First-principles data

2L BN (parallel, Ab/Bc), stacking sequence read from the bottom up, capital letters denote anions | DFT-LDA (remark: not checked against measurements) | VBM energy with the top-side vacuum level set to zero: -5.986 eV | conduction-band minimum (CBM) measured from the upper-surface vacuum level: -1.659 eV
AlCo (Pm-3m), suspended (111)-oriented film, 1.87 nm in thickness,, thickness 23 atomic layers, two Al-terminated surfaces, T = 300 K, I ∥ [1-21] | r²SCAN on rescaled PBEsol geometries (remark: not checked against measurements) | width-normalized ballistic conductance: 10.3 G₀/nm | G_ballistic/A: 0.428 ×10¹⁵ S/m² | ballistic conductance per unit area normalised by its bulk value: 1.11 | CRTA conductivity divided by the bulk value at identical τ: 0.814
gas-phase dissociation PPhCl2 → PCl2 + Ph | r²SCAN-D4//ωB97X-D3(BJ) (remark: not checked against measurements) | bond strength (BDE, 0 K): 3.10 eV
TiZrPb2O6 (R3m), point defect Ni(i) | DD-RSH-CAM | nearest-neighbor Ni-O distance (charge state +4): 1.85 Å | nearest-neighbor Ni-O distance (charge state +3): 1.85 Å | nearest-neighbor Ni-O distance (charge state +2): 1.99 Å | nearest-neighbor Ni-O distance (charge state +1): 2.05 Å
a-InGaZnO4 model prepared by cooling at 3 K/ps, In atom (bonded to 6 O; 3.87 Å from the defect) at an O vacancy (charge 0; the missing O was bonded to 1 In, 1 Ga and 2 Zn; nearest metals In at 1.5 Å, Ga at 1.8 Å, Zn at 2.2 Å, Zn at 2.7 Å and Ga at 3.5 Å) | LAK on r²SCAN geometries (remark: such values missed their lab check, which had only other elements; a learned potential made the glass; includes a lasting rearrangement of the glass) | ¹¹⁵In nuclear quadrupole coupling constant (C_Q): -138 MHz
monoclinic ZrO2 (P21/c), Sn migration by the vacancy mechanism, path: the lowest for long-range travel along one line, on Zr's site, paired with a vacancy of Zr, charge -4 | DFT (r2SCAN) (remark: not checked against measurements) | migration energy barrier: 2.38 eV
amorphous Al2O3 film surface with an areal OH density of 7.2/nm², reaction Hf(MeCp)2Me(OMe) → Hf(MeCp)2(OMe)* + Me* (Hf(MeCp)2Me(OMe) = methoxo(methyl)bis(methylcyclopentadienyl)hafnium), 2.22 nm² surface unit cell | rev-vdW-DF2//r²SCAN+rVV10 (remark: r2SCAN+rVV10 missed its lab check on barriers; includes a rearrangement of the surface; one patch of a glass that a learned potential made; the slab has a lower form) | barrier height measured from the adsorbed state: 1.15 eV
clean Ge0.875Sn0.125(001)-(2×1) at the in-plane lattice constant of Ge (−1.9% strain), reaction SiH4(g) → SiH3* + H* (dissociative adsorption) at the two atoms of one dimer (bare Ge and bare Ge), surface cell area 2.56 nm² | HSE06-D3(BJ)//r²SCAN+rVV10 (remark: r2SCAN+rVV10 missed its lab check on barriers; one random arrangement of the alloy) | ΔE‡ (from the adsorbed state): 0.68 eV | relative energy of the transition state (zero = separated reactants): 0.21 eV | ΔE‡_rev: 1.77 eV | overall barrier height, largest energy difference between any state and a later, higher one: 0.68 eV